DFT results

When neutral Si–N bond hydrolysis in Si(OH)3–NHCH3 (SiCN cluster model) in water (neat H₂O, 3 added explicit H₂O, associative route other than the lowest-lying one located) is calculated with DLPNO-CCSD(T)/CBS//B3LYP-D4 plus ωB97M-V/SMD solvation (remark: this method missed its lab check; ωB97M-V's Si-N barriers are far below those from measured etch rates), the activation free energy at 25 °C (largest rise from the reactants or any earlier minimum) is 61.6 kJ/mol.
When an O atom (bonded to 1 Ga and 3 Zn; 2.71 Å from the defect) at interstitial H (charge -1; as a hydroxyl; nearest metals Zn at 2.5 Å, In at 2.5 Å, Zn at 2.6 Å, Zn at 2.6 Å and In at 2.7 Å) in non-crystalline In–Ga–Zn oxide with [In]:[Ga]:[Zn] = 1:1:4 is calculated with r²SCAN (remark: not checked against measurements; a learned potential made the glass; it may ionize in a larger cell; metals trap two of the electrons, and in HSE06 such forms are almost never as stable as charge +1; includes a lasting rearrangement of the glass; without the cell's charged background, about 0.2 eV higher per unit of positive charge; with the core hole its sign may differ), the O 1s binding energy shift in the initial-state approximation, relative to the O mean in the pristine film is 0.41 eV and the initial-state ΔBE(O 1s) vs. the same atom without the defect is -0.12 eV.
When (111)-oriented bixbyite In2O3 hydroxylated to 3.4 bridging OH per nm² and then covered with 2.3 adsorbed HCl per nm² (1.78 nm^2 surface supercell) is calculated with r2SCAN+rVV10 (remark: a rebuilt layer, which a real surface needn't reach), the nbb,broken per simulation cell is 5.
When an In atom (bonded to 6 O at 2.10 to 2.28 Å) in non-crystalline In–Ga–Zn oxide with [In]:[Ga]:[Zn] = 3:1:1 (pristine structure from quench run 1) is calculated with r2SCAN with semicore states (remark: such values missed their lab check, which had only other elements; a learned potential made the glass), the quadrupole coupling constant C_Q of ¹¹⁵In is -231 MHz.